Calculated properties

r2SCAN + SOC run on AgMg₂InS₄ [I-42m], conduction electrons finished: Seebeck coefficient at 900 K (doping 1e+18 per cm³) = -460 μV/K, Seebeck coefficient at 900 K (doping 1e+19 per cm³) = -266 μV/K, Seebeck coefficient at 900 K (doping 1e+20 per cm³) = -104 μV/K
r2SCAN + SOC run on ordered ZnGe₀.₅Si₀.₅P₂ [I-4] finished: undoped Seebeck coefficient (900 K) = 152 μV/K
r2SCAN run on B-V₂O₅ [C2/c], temperature: 600 K finished: median free path (heat carriers) = 5.3 nm, median speed (heat carriers) = 3.8 km/s, median lifetime (heat carriers) = 1.3 ps
r2SCAN run on β-Zr₂O(PO₄)₂ finished: strongest infrared line = 904 cm-1, strongest infrared line's intensity = 2472 km/mol, total infrared intensity = 16496 km/mol, highest polar longitudinal frequency = 1288 cm-1